Calculated properties

## In2GaN3 [P-3m1, No. 164], at 15 gigapascals
GGA-PBEsol results
frequency of the lowest Γ-point optical mode (negative values denote imaginary frequencies): 123.7 cm^-1
κl,avg (300 K): 11.76 W/m-K
lattice thermal conductivity κ⊥ (normal to c) at 300 K: 10.99 W/m-K
lattice contribution to the c-axis thermal conductivity at 300 K: 13.29 W/m-K
orientation-averaged phonon thermal conductivity at 300 K for isotopically pure material: 11.80 W/m-K

## GeV2S4Se2 [P-3m1, No. 164]
rVV10 results
frequency of the lowest Γ-point optical mode (negative values denote imaginary frequencies): 25.09 cm^-1

## SrRhGeSi2 [I4mm, No. 107]
GGA-PBEsol results
frequency of the lowest Γ-point optical mode (negative values denote imaginary frequencies): 119.8 cm^-1
phonon-limited in-plane resistivity ρab at 300 K: 32.88 μΩ cm
ρc (phonon-limited, 300 K): 27.45 μΩ cm
EPC constant λ: 0.490
electronic mean free path at T = 300 K: 6.569 nm

## ordered RbAu3Se1.5S0.5 [Cm, No. 8]
r²SCAN results
frequency of the lowest Γ-point optical mode (negative values denote imaginary frequencies): 19.54 cm^-1
average high-frequency dielectric constant: 5.787
orientationally averaged refractive index in the long-wavelength limit: 2.406

## stannite-type Ag2ZnGeS4
PET-MAD-S 1.6 (machine-learned potential) results
frequency of the lowest Γ-point optical mode (negative values denote imaginary frequencies): 47.15 cm^-1

## PdSe2Br2Cl4 [P-1, No. 2]
rVV10 results
frequency of the lowest Γ-point optical mode (negative values denote imaginary frequencies): 39.11 cm^-1

## SrYAgSe3 [Cmcm, No. 63]
GGA-PBEsol results
frequency of the lowest Γ-point optical mode (negative values denote imaginary frequencies): 40.12 cm^-1
average high-frequency dielectric constant: 7.824
orientationally averaged refractive index in the long-wavelength limit: 2.797

## PdAl2 [Fm-3m, No. 225], (001) in-plane biaxial strain of +1.2%
optB88-vdW results
frequency of the lowest Γ-point optical mode (negative values denote imaginary frequencies): 216.2 cm^-1